Calculated properties

Crystal; Case; Functional; Remark; Frozen-geometry 0 → +1 transition level above the valence-band top of monolayer MoS₂ [eV]; Franck-Condon shift in the final state of the 0 → +1 charge transition [eV]; 1D configuration coordinate offset ΔQ, charge states +1/0 [amu^½ Å]
O vacancy near the interface of amorphous Al₂O₃ on single-layer MoS₂; site in the amorphous Al₂O₃ film, 1.5 Å off interface 1, CN = 3 (Al); HSE06+D3(BJ); "one site in one model; one charge is only metastable; a charge may be bound only by the small cell; this method missed its lab check; includes rebonding"; 0.72; 1.51; 8.3